Simulation summary

Q: What does DFT-PBE give for PtTiS2Se2 (space group P3m1, trigonal) (same cell size and shape as SnPtS2Se2) (remark: doubtful)?
A: The D(E) averaged from about 0.2 eV below to about 0.2 eV above E_F is 0.331 states/eV per atom.

Task: estimate the DFT-PBE result for MoTiN2 (space group P-6m2, hexagonal).
Answer: D(E) averaged from about 0.2 eV below to about 0.2 eV above E_F 0.347 states/eV per atom and mean magnitude of the group velocity on the Fermi surface 2.070 10⁵ m/s